Calculated properties

RuIr3 [P63/mmc], Ni-for-Ir substitution (NiIr), 1/18 substitution by GGA-PBEsol => lattice parameter a 5.414 Å, c lattice constant 4.337 Å, avg. dopant–NN distance (12 neighbors) 2.677 Å, relative change in mean atomic volume -0.919 %